We ran HSE06 on Cu1 O3 Y1 (No. 57) and found that its theoretical direct band gap is 2.782 eV. We ran GLLB-SC on As3 Sb1 Se6 (No. 11) (uniaxial [100] strain of +0.8%) and found that its theoretical direct band gap is 1.198 eV. When Mn2GeSe4 (I-42m) is calculated with HLE16, the theoretical direct band gap is 1.885 eV. We ran HSE06+D3(BJ) on C14H8Se2 (No. 14) and found that its theoretical direct band gap is 3.141 eV. We ran LDA on Bi1 F6 Tl1 (No. 148) and found that its theoretical direct band gap is 2.963 eV. We ran HSE06 on F5 Ge1 K2 Na1 O1 (No. 107) and found that its theoretical direct band gap is 5.346 eV. We ran DD-r²SCANH on Ag2 La1 S4 Y1 (No. 119) and found that its theoretical direct band gap is 3.097 eV. Experiment gives BaTiO3 (P4mm) a smallest direct gap of 3.05 eV (tetragonal, single crystal, 298 K, from k^2 extrapolation, optical absorption edge). When tetragonal BTO (No. 99) is calculated with HSE06, the theoretical direct band gap is 3.692 eV. When ordered Ga0.2Al0.8As0.4Sb0.6 (No. 119) (ε_biax = -0.5% in the (001) plane) is calculated with AK13, the theoretical direct band gap is 1.752 eV. When C8H9NOS (No. 2) (P = 4.5 GPa) is calculated with HISS, the theoretical direct band gap is 4.796 eV and the hole effective mass (harmonic mean over directions) is 1.653 m_e. We ran HSE06 on O1 S1 Sr1 (No. 44) (constrained to the CaSO lattice) and found that its theoretical direct band gap is 2.826 eV. When barium platinate (BaPtO3) (No. 194) is calculated with LDA+SOC, the theoretical direct band gap is 1.896 eV. When Ag3 F7 Hf1 (No. 160) is calculated with HSE06, the theoretical direct band gap is 3.348 eV and the median optical excitation energy is 12.04 eV. We ran DD-PBE0 on ordered Ba0.25Ca0.75S (No. 65) (constrained to the SrCa3S4 lattice) and found that its theoretical direct band gap is 3.358 eV. When Br2 H1 K1 (No. 140) is calculated with PBE0, the theoretical direct band gap is 6.174 eV. We ran GW (G₀W₀@r²SCAN) on ordered Li4Sn0.5Ge0.5O4 (No. 38) (+4.5% shear, axes [010] and [001]) and found that its theoretical direct band gap is 5.982 eV and its median optical excitation energy is 12.70 eV.